r2SCAN+rVV10 predicts that the sodium scandium telluride NaScTe2 (R-3m) has a net moment of 0.00 μB per atom.
r2SCAN meta-GGA predicts that the thorium titanium nitride ThTi6N2 (P1) (remark: the magnetic order is undecided) has a largest atomic moment of 0.14 μB, a magnetisation of 0.00 T, a size of the spin polarisation at Fermi level of 0.00 % and a lead of parallel spins over the best other order of 0.0 meV per magnetic atom.